Computed values

r2SCAN+D4 predicts that Ag$_{3}$In$_{5}$ (#38) (remark: doubtful) has a DOS within ~0.2 eV of E$_{F}$ of 0.274 states/eV per atom.
DFT-r2SCAN gives B2NAs (Pm) a density of 4.500 g cm⁻³, an average nearest-neighbour interatomic distance of 1.686 Å, a unit-cell parameter a of 5.784 Å, a b of 2.867 Å, a c-axis length of 7.435 Å and a ∠(a, c) of the conventional cell of 96.96 °.
DFT-r2SCAN gives IrSn$_{4}$ (#68) ((001)-plane biaxial strain: +1.5%, cell clamped out of plane) a DOS within ~0.2 eV of E$_{F}$ of 0.360 states/eV per atom and a half-trace of the in-plane stress tensor (compression negative) of 2.687 GPa.
rev-vdW-DF2 gives a 2D slab of BNO$_{2}$ (in-plane uniaxial ε = +0.5%, ⊥ shortest lattice translation) (remark: without LO-TO splitting) a maximum zone-center phonon frequency (no LO-TO splitting) of 1283 cm⁻¹.